{"compound": "Sr2MgPb2O7", "space_group": "P-421m", "method": "DFT (PBEsol)", "E_form [eV per atom]": -1.83}
{"compound": "Cd₃In₂", "space_group": "#164", "method": "PET-OMAD-S (machine-learned potential)", "lowest optical phonon frequency at Γ (imaginary shown as negative) [1/cm]": 52.67}
{"compound": "HfSiSe", "space_group": "#129", "system": "biaxial ε∥ = -1%, (001) plane", "method": "HSE06 hybrid DFT", "calculated band gap [eV]": 0.00}
{"compound": "Sn₂GeSi", "space_group": "#6", "method": "DFT (PBE)", "volume [Å^3/atom]": 28.9}
{"compound": "cotunnite-type BaBr₂", "method": "DFT (PBE)", "remark": "doubtful", "directionally averaged hole effective mass (harmonic mean) [m0]": 0.902}
{"compound": "ZnS", "space_group": "#186", "system": "biaxial ε∥ = +3%, (0001) plane", "method": "Stillinger-Weber (force field)", "strain energy [meV atom⁻¹]": 10.50, "mean in-plane normal stress in the tension-positive convention [GPa]": 3.054}
{"compound": "Al2NP", "space_group": "P3m1", "method": "PET-OMAD-S (machine-learned potential)", "volume [Å^3/atom]": 15.0}
{"compound": "YInN₂", "space_group": "#164", "system": "pressurized to 4 GPa", "method": "DFT (PBEsol)", "cell parameter a [Å]": 3.356, "c [Å]": 16.16, "ρ [g/cm³]": 7.322, "mean nearest-neighbour (NN) spacing [Å]": 2.355, "shortest In–neighbor distance in the first coordination shell [Å]": 2.340, "longest In–neighbour distance in the first coordination sphere [Å]": 2.342}
{"compound": "HgCd₂S₂Se", "space_group": "#44", "system": "lattice fixed to that of HgZn₂S₂Se", "method": "HSE06@PBE", "calculated band gap [eV]": 1.46}
{"compound": "α-PbO", "space_group": "P4/nmm", "method": "DFT-LDA", "calculated band gap [eV]": 1.19, "lab value": "band gap = 1.92 eV (α-PbO litharge, tetragonal)"}
{"compound": "GaAlSb₂", "space_group": "#156", "system": "uniaxial [1-100] strain of +1%", "method": "HSE06@PBE", "calculated band gap [eV]": 0.74}
{"compound": "Pt₃NiGe₂Si₂", "space_group": "#6", "method": "PET-OMat-S (machine-learned potential)", "lowest optical phonon frequency at Γ (imaginary shown as negative) [1/cm]": 52.80}
{"compound": "SrPbTi2O6", "space_group": "Fm-3m", "method": "DFT (PBE)", "E_form [eV per atom]": -2.69}
{"compound": "Ti₂Nb₃VN₆", "space_group": "#156", "system": "biaxial ε∥ = +3%, (0001) plane", "method": "PET-OMat-S (machine-learned potential)", "strain energy [meV atom⁻¹]": 12.33, "mean in-plane normal stress in the tension-positive convention [GPa]": 7.099}
{"compound": "HfZr₃C₄", "space_group": "#221", "system": "uniaxial [111] strain of -1%", "method": "DFT (PBEsol)", "volume [Å^3/atom]": 12.5}
{"compound": "KSc₃VP₄", "space_group": "#215", "method": "PET-OMat-S (machine-learned potential)", "volume [Å^3/atom]": 27.5}
{"compound": "Rb2Ge2Cl3I3", "space_group": "Pmmm", "method": "rev-vdW-DF2", "arithmetic mean of the Voigt and Reuss shear moduli [GPa]": 11.94, "Young's modulus E in the Hill approximation [GPa]": 30.53, "VRH Poisson's ratio": 0.278, "longitudinal wave speed cL in a polycrystal [km/s]": 3.234, "transverse wave speed cT in a polycrystalline solid [km/s]": 1.792, "Debye characteristic temperature from elastic data [K]": 180.2}
{"compound": "In2AlSb3", "space_group": "P3m1", "method": "HSE06 hybrid DFT", "calculated band gap [eV]": 0.46}
{"compound": "cubic AlPt₃", "method": "DFT (PBEsol)", "ρ [g/cm³]": 17.49, "mean nearest-neighbour (NN) spacing [Å]": 2.739, "cell parameter a [Å]": 3.874, "average distance from the Al site to its 12 nearest neighbors [Å]": 2.739, "lab value": "a = 3.876 Å (Cu3Au type); AlPt3 (phase not stated): density = 17.453 g/cm³ (X-ray)"}
{"compound": "Ru₂Ir₂Co", "space_group": "#160", "method": "PET-OMat-S (machine-learned potential)", "remark": "without LO-TO splitting", "top zone-centre optical mode [1/cm]": 246}
{"compound": "TiSiO₄", "space_group": "#65", "system": "(001) in-plane biaxial strain of +1.5%, no out-of-plane cell relaxation", "method": "rigid-ion Morse (force field)", "strain energy [meV atom⁻¹]": 7.260, "mean in-plane normal stress in the tension-positive convention [GPa]": 7.880}
{"compound": "SnSi₂O₆", "space_group": "#5", "system": "uniaxial [100] strain of +0.5%", "method": "DFT (PBE)", "volume [Å^3/atom]": 14.9}
{"compound": "Hf₂Zr₂C₃N", "space_group": "#166", "system": "biaxial ε∥ = -0.5%, (0001) plane", "method": "r2SCAN meta-GGA", "strain perpendicular to the (0001) plane [%]": 0.252}
{"compound": "CuCrS2", "space_group": "P-3m1", "method": "DFT (PBEsol)", "remark": "doubtful: it includes the strain energy of another functional's geometry", "E_form [eV per atom]": -0.48}
{"compound": "InGaAlN₃", "space_group": "#8", "method": "DFT-LDA", "calculated band gap [eV]": 1.26}
{"compound": "Fe2Co5Pd3", "space_group": "P3m1", "method": "SevenNet-0 (machine-learned potential)", "remark": "without LO-TO splitting", "top zone-centre optical mode [1/cm]": 326}
{"compound": "GdFe₄Al₈", "space_group": "#139", "system": "biaxial ε∥ = -1.6%, (001) plane", "method": "r2SCAN meta-GGA", "net magnetization [Bohr magnetons per atom]": 1.05}
{"compound": "CdHgSe2", "space_group": "P3m1", "method": "DFT (PBEsol)", "E_form [eV per atom]": -0.37}
{"compound": "cubic Mn₃Ga", "space_group": "#225", "system": "uniaxial [110] strain of +4.5%", "method": "MACE-MPA-0 (machine-learned potential)", "strain energy [meV atom⁻¹]": 12.39, "uniaxial normal stress (compression negative) [GPa]": 7.554}
{"compound": "Tl2PbO3", "space_group": "Cmcm", "method": "r2SCAN meta-GGA", "E_form [eV per atom]": -0.75}
{"compound": "SrC₂N₂S₂", "space_group": "#15", "system": "uniaxial [010] strain of -1.6%", "method": "HSEsol", "calculated band gap [eV]": 4.81}
{"compound": "SnGeSeTe", "system": "sheet", "method": "DFT (PBE)", "remark": "doubtful", "electron affinity (EA) [eV]": 3.20}